DFT results

Formula & Symmetry & Case & Functional & Work function [eV] \\
\hline
Ti2NiSi2 & C2/m & (10-1) surface, no spin & r²SCAN & 4.0 \\
CaLa8Ir4 & C2/m & (10-1) surface & r²SCAN & 2.6 \\
NiAs-type TiAs(10$\bar{1}$2) slab & - & - & GGA-PBEsol & 4.1 \\
CuZr$_{2}$Ge$_{4}$(170) slab & Cmcm & - & r²SCAN & 4.3 \\